First-principles data

K4BiAsO5 (space group Amm2) / MACE-MPA-0 (machine-learned potential) / lowest ω_opt(Γ) (< 0 if imaginary): -54.66 cm^-1
MoSTe (space group R3m) / GW (G0W0@PBE) / computed Eg (direct): 1.614 eV
TaNb2P3 (space group P-6m2, no. 187) / r2SCAN / G_VRH: 124.1 GPa / isotropic Young's modulus in the Voigt–Reuss–Hill (VRH) scheme: 307.9 GPa / second-order elastic constant C11: 287.8 GPa / second-order elastic constant C12: 115.5 GPa / second-order elastic constant C13: 148.6 GPa / second-order elastic constant C33: 423.7 GPa
Cd2MgZnTe4 (space group P222_1, no. 17) / PBE0@PBE / computed Eg: 2.74 eV
CuAgCl2 (space group P-4m2, no. 115) / GFN1-xTB (tight binding) (remark: doubtful: it relaxed to a cell whose proportions differ from the given one's by over 8%) / lowest ω_opt(Γ) (< 0 if imaginary): 59.02 cm^-1
ZrTi3Si2Ge2 (space group Pmmm, no. 47) / PBE / volume per atom: 16.3 Å³/atom
In2Ga2As3Sb (space group Pm, no. 6) / PBE (remark: doubtful: it includes the strain energy of another functional's geometry) / E_form: -0.22 eV per atom
InGaPSb (space group P3m1, no. 156) / PBEsol / unit cell dimension a: 4.225 Å / cell length c: 6.959 Å / density: 5.206 g/cm³ / mean NN distance: 2.482 Å / shortest Ga–neighbor distance in the first coordination shell: 2.368 Å / d_max from Ga to its first coordination shell: 2.617 Å
Hf3SiNb2N6 (space group P-3m1, no. 164) / MACE-MPA-0 (machine-learned potential) / lowest ω_opt(Γ) (< 0 if imaginary): -133.3 cm^-1
calcium titanate (space group R3m, no. 160) / GW (G0W0@LDA) / computed Eg (direct): 4.778 eV [lab value: CaTiO3 (orthorhombic perovskite, Pnma): smallest direct gap = 3.5 eV (Gamma-Gamma, approximate)]
WMoS2Se2 (space group P3m1), -1% uniaxial strain along [11-20] / PET-OMat-S+D3(BJ) (machine-learned potential) / volume per atom: 18.6 Å³/atom
MgZnHf2O6 (space group R3), -1.6% biaxial strain in the (0001) plane / PBEsol / computed Eg: 4.64 eV
KLiTa2S6 (space group R3) / PBE0@PBE / computed Eg (direct): 2.109 eV
V3Mn3Sn2 (space group Pm, no. 6) / MACE-MPA-0 (machine-learned potential) / G_VRH: 49.95 GPa / isotropic Young's modulus in the Voigt–Reuss–Hill (VRH) scheme: 127.9 GPa
FeNiB2 (space group Imma, no. 74), +4.5% (001) biaxial strain, out-of-plane dimension fixed / PBEsol / mean NN distance: 1.963 Å / shortest B–neighbor distance in the first coordination shell: 1.824 Å / d_max from B to its first coordination shell: 2.216 Å
Ga2AlAs3 (space group Imm2, no. 44), (001) plane strained biaxially by -1% / PBEsol / ΔE vs. the undeformed cell: 1.722 meV/atom / ⟨σ∥⟩ (tension positive): -1.162 GPa